We ran HSE06 + one-dimensional multiphonon theory on Ir on Hf's site in monoclinic HfO2 (P21/c) (net spin 1 μB at charge -4 and 0 μB at charge -5, in a metastable form at charge -4) (remark: it has rearranged away from the named sites; one charge is never the lowest (negative U); the repulsion is overstated; such values missed their lab check badly, and real capture can be far faster) and found that its direct multiphonon capture cross-section at 300 K (electron capture at charge -4) is 1.7e-21 cm², its direct multiphonon capture cross-section at 150 K (electron capture at charge -4) is 1.7e-23 cm², its direct multiphonon capture cross-section at 450 K (electron capture at charge -4) is 1.4e-20 cm², its direct multiphonon capture coefficient at 300 K (electron capture at charge -4) is 1.6e-14 cm³/s and its activation energy of the capture cross-section near 300 K (electron capture at charge -4) is 0.15 eV.
When selenium substituting for nitrogen in beta-Si₃N₄ (N site type: 3 × Si at mean 1.73 Å, spin polarization 1 μB at q = +2 and 0 μB at q = +1, metastable minimum used for q = +1) is calculated with HISS + one-dimensional multiphonon theory with HSE06 coupling (remark: such values missed their lab check badly, and real capture can be far faster), the direct multiphonon capture cross-section at 300 K (hole capture at charge +1) is 2.7e-18 cm².